DFT (r2SCAN) predicts that a V_Al (q = 0) center (site 2 of 3) in Al5Mo [P6322] (48-atom supercell) (remark: doubtful) has a density of states N(E) averaged over approximately EF ± 0.4 eV of 0.255 states/eV per atom. vdW-DF-cx predicts that Mo3SeTe7W [Pm] has a density of states N(E) averaged over approximately EF ± 0.4 eV of 0.348 states/eV per atom. vdW-DF-C09 predicts that a V_B (q = 0) center in AlB2-type titanium diboride [P6/mmm] (24-atom supercell) has a density of states N(E) averaged over approximately EF ± 0.4 eV of 0.271 states/eV per atom. DFT (r2SCAN) predicts that rock-salt tin monophosphide (remark: doubtful) has a density of states N(E) averaged over approximately EF ± 0.4 eV of 0.291 states/eV per atom. DFT (PBEsol) gives a Pb_In center (next to 4 Sb) in AsGa4In2Sb5 [Pm] (1 in every 4 substituted) a density of states N(E) averaged over approximately EF ± 0.4 eV of 0.142 states/eV per atom. DFT (PBEsol) gives HfTaC2 [P4/mmm] a density of states N(E) averaged over approximately EF ± 0.4 eV of 0.238 states/eV per atom. DFT (PBEsol) gives N3Ti2Zr [C2/m] a density of states N(E) averaged over approximately EF ± 0.4 eV of 0.389 states/eV per atom. DFT (PBEsol) predicts that a neutral Al-on-Ga antisite (site 1 of 3) in AlGa3N2P2 [P3m1] (under +2.4% of biaxial strain in the (0001) plane, 32-atom cell) has a density of states N(E) averaged over approximately EF ± 0.4 eV of 0.070 states/eV per atom.